At the r2SCAN on HSE06 geometries level, a defect pair of a S-for-N substitution and a Mn-for-Ga substitution in wurtzite gallium nitride (P6$_3$mc, no. 186) (charge +1, spin 2, about Cs symmetry, nucleus: S with 3 Ga at 2.24 to 2.26 Å and 1 Mn at 2.34 Å, part of the defect, 2.34 Å from the atom with the most spin) shows a ³³S quadrupolar coupling constant C$_Q$ of 4.09 MHz and a N↑ − N↓ in the atom's Voronoi cell of 0.082 electrons.

At the r2SCAN on HSE06 geometries level, a defect pair of a vacancy on the Hf sublattice and a S-for-O substitution in m-hafnium oxide (charge -1, spin 1/2, on the O site with 3 Hf at a mean 2.08 Å, about C1 symmetry, nucleus: S with 1 O at 1.61 Å and 2 Hf at 2.77 to 3.30 Å, part of the defect and with the most spin) (remark: this charge is never the stable one) shows a ³³S quadrupolar coupling constant C$_Q$ of 45.3 MHz and a N↑ − N↓ in the atom's Voronoi cell of 0.602 electrons.

According to PBEsol on HSE06 geometries, a defect pair of a S-for-As substitution and an O-for-As substitution in cubic gallium arsenide (charge +1, spin 1/2, about Cs symmetry, nucleus: S with 4 Ga at 2.44 to 2.50 Å, part of the defect, 2.5 Å from the atom with the most spin) (remark: this charge is never the stable one) has a ³³S quadrupolar coupling constant C$_Q$ of 2.29 MHz and a N↑ − N↓ in the atom's Voronoi cell of 0.057 electrons.

According to HSE, S on O's site in α-quartz GeO2 (P3121) (charge +1, spin 1/2, about C1 symmetry, nucleus: S with 2 Ge at 2.26 to 2.28 Å, part of the defect and with the most spin) (remark: a lower, rearranged state exists) has a ³³S quadrupolar coupling constant C$_Q$ of -28.2 MHz, a nuclear quadrupole coupling asymmetry η of 0.68, a N↑ − N↓ in the atom's Voronoi cell of 0.835 electrons, a s-orbital spin population in the atom's PAW sphere of 0.017 electrons, a net p-electron spin within the atom's projector augmented-wave sphere of 0.518 electrons and a d contribution to the site's PAW-sphere spin magnetisation of 0.002 electrons.